Calculated properties

optB88-vdW//r2SCAN+rVV10 predicts that the reaction SiMe3(NMe2) → C5H14NSi* + H* (by C-H scission; SiMe3(NMe2) = (dimethylamino)trimethylsilane) on clean (0001) surface of ruthenium (1.01 nm² cell) (remark: not checked against measurements) has a ΔE, separated reactants → adsorbed products, annealed surface of -1.68 eV.
RPBE//rev-vdW-DF2 predicts that *MoOCl2 → *MoOCl + *Cl over Mo(110) (remark: this method puts whole depositions too far uphill) has a reaction energy relative to isolated adsorbed species, without coadsorbate interactions of -0.65 eV.